Computed values

When orthorhombic perovskite CoO3Y is calculated with r²SCAN+U, the C44 is 99.8 GPa, the C55 is 139 GPa and the C66 is 131 GPa. We ran r²SCAN+rVV10 on Ba2MgS5Zr in Cmc21, orthorhombic and found that its C44 is 27.3 GPa, its C55 is 31.1 GPa and its C66 is 32.8 GPa. We ran DFT-r2SCAN on Ga2V6Zn in P-1, triclinic and found that its C44 is 77.2 GPa, its C55 is 75.1 GPa, its C66 is 59.5 GPa, its C14 is 19.1 GPa, its C15 is -10.8 GPa and its C16 is -2.0 GPa. We ran DFT-r2SCAN on Zr4MnN2 in Cmcm and found that its C11 is 293 GPa, its C12 is 94.4 GPa, its C13 is 74.4 GPa, its C22 is 267 GPa, its C23 is 81.8 GPa and its C33 is 276 GPa. We ran DFT-r2SCAN on CCo2ScSi in Cmcm, orthorhombic and found that its C44 is 63.7 GPa, its C55 is 125 GPa and its C66 is 82.4 GPa. We ran DFT-r2SCAN on Al2Pt9Sc in P4/mmm, tetragonal and found that its C11 is 331 GPa, its C12 is 190 GPa, its C13 is 190 GPa, its C33 is 336 GPa, its C44 is 116 GPa and its C66 is 115 GPa. We ran DFT-r2SCAN on DyNiGa4 in Cmcm and found that its C11 is 176 GPa, its C12 is 51.9 GPa, its C13 is 82.5 GPa, its C22 is 185 GPa, its C23 is 58.6 GPa and its C33 is 152 GPa. We ran DFT-r2SCAN on α-MgNa2Pb and found that its C11 is 63.2 GPa, its C12 is 15.3 GPa, its C13 is 5.3 GPa, its C33 is 38.5 GPa and its C44 is 13.6 GPa. We ran DFT-r2SCAN on Co2RhS4 in Imma, orthorhombic and found that its C11 is 189 GPa, its C12 is 63.7 GPa, its C13 is 67.4 GPa, its C22 is 178 GPa, its C23 is 73.4 GPa and its C33 is 178 GPa. When LaZn3 in Cmcm is calculated with DFT-r2SCAN, the C44 is 25.2 GPa, the C55 is 17.4 GPa and the C66 is 22.6 GPa. We ran r²SCAN+rVV10 on CaSnS2 in P21/m and found that its C44 is 24.8 GPa, its C55 is 21.5 GPa, its C66 is 51.3 GPa, its C15 is -4.8 GPa, its C25 is -6.2 GPa and its C35 is -5.7 GPa. When InMg4Sn in P4/mmm, tetragonal is calculated with DFT-r2SCAN, the C11 is 71.1 GPa, the C12 is 26.0 GPa, the C13 is 29.6 GPa, the C33 is 69.0 GPa, the C44 is 33.2 GPa and the C66 is 22.9 GPa. We ran DFT-r2SCAN on BiPd6Pt2 in C2/m, monoclinic and found that its C46 is -1.4 GPa. When EuGa2 in Imma, orthorhombic is calculated with DFT-r2SCAN, the C44 is 45.6 GPa, the C55 is 48.4 GPa and the C66 is 49.4 GPa. When Hf3NTa in Pm-3m, cubic is calculated with DFT-r2SCAN, the C11 is 281 GPa, the C12 is 123 GPa and the C44 is 122 GPa. When O4Sr5 in I4/m, tetragonal is calculated with DFT-r2SCAN, the C16 is -4.6 GPa. When Cu2HgS2Se2Si in C2, monoclinic is calculated with DFT-r2SCAN, the C44 is 40.0 GPa, the C55 is 23.6 GPa, the C66 is 38.7 GPa, the C15 is -11.8 GPa, the C25 is -0.1 GPa and the C35 is 6.6 GPa. When Hg2NO4 in P21/c, monoclinic is calculated with r²SCAN+rVV10, the C46 is -1.7 GPa. We ran r²SCAN+U on MoO15Sr5Ti4 in Cmmm, orthorhombic and found that its C11 is 333 GPa, its C12 is 118 GPa, its C13 is 104 GPa, its C22 is 334 GPa, its C23 is 102 GPa and its C33 is 348 GPa. We ran DFT-r2SCAN on Al3RuY2 in P63/mmc, hexagonal and found that its C11 is 172 GPa, its C12 is 63.0 GPa, its C13 is 65.5 GPa, its C33 is 212 GPa and its C44 is 78.8 GPa. We ran DFT-r2SCAN on O12Re2Tm5 in C2/m, monoclinic and found that its C11 is 337 GPa, its C12 is 111 GPa, its C13 is 137 GPa, its C22 is 369 GPa, its C23 is 91.2 GPa and its C33 is 329 GPa. We ran r²SCAN+U on monoclinic CeO4Ta in P21/c, monoclinic and found that its C11 is 196 GPa, its C12 is 87.5 GPa, its C13 is 84.3 GPa, its C22 is 277 GPa, its C23 is 126 GPa and its C33 is 265 GPa. We ran DFT-r2SCAN on Cu3O14V4Zn in P1, triclinic and found that its C24 is -13.6 GPa, its C25 is 2.3 GPa, its C26 is -21.5 GPa, its C34 is -26.8 GPa, its C35 is -23.7 GPa and its C36 is -19.1 GPa. When FeRh4Si2 in R-3m, rhombohedral is calculated with DFT-r2SCAN, the C11 is 357 GPa, the C12 is 162 GPa, the C13 is 168 GPa, the C33 is 330 GPa, the C44 is 101 GPa and the C14 is 17.9 GPa. When Sc3Ti2NbN6 in C2/m is calculated with DFT-r2SCAN, the C11 is 499 GPa, the C12 is 133 GPa, the C13 is 142 GPa, the C22 is 500 GPa, the C23 is 144 GPa and the C33 is 495 GPa. When Ba2O6Os in Fm-3m, cubic is calculated with DFT-r2SCAN, the C11 is 94.5 GPa, the C12 is 48.8 GPa and the C44 is 28.9 GPa. When β-MgMoO4 is calculated with DFT-r2SCAN, the C44 is 16.1 GPa, the C55 is 33.7 GPa, the C66 is 51.3 GPa, the C15 is -13.1 GPa, the C25 is -6.3 GPa and the C35 is -17.0 GPa. When Al2Pt4ScY in P-6m2, hexagonal is calculated with DFT-r2SCAN, the C11 is 227 GPa, the C12 is 133 GPa, the C13 is 104 GPa, the C33 is 205 GPa and the C44 is 54.3 GPa. When BaGeS2 in Pmc21, orthorhombic is calculated with r²SCAN+rVV10, the C11 is 65.5 GPa, the C12 is 34.8 GPa, the C13 is 28.4 GPa, the C22 is 66.5 GPa, the C23 is 29.9 GPa and the C33 is 86.8 GPa. When FeMn2N8Sr8 in C2/m, monoclinic is calculated with DFT-r2SCAN, the C46 is 3.1 GPa. We ran r²SCAN+rVV10 on Ba4Ir in Cmmm, orthorhombic and found that its C44 is 7.5 GPa, its C55 is 8.3 GPa and its C66 is 7.9 GPa. When Ag2F5 in P-1, triclinic is calculated with DFT-r2SCAN, the C24 is -3.1 GPa, the C25 is -0.6 GPa, the C26 is 0.6 GPa, the C34 is -1.2 GPa, the C35 is 4.0 GPa and the C36 is 9.3 GPa.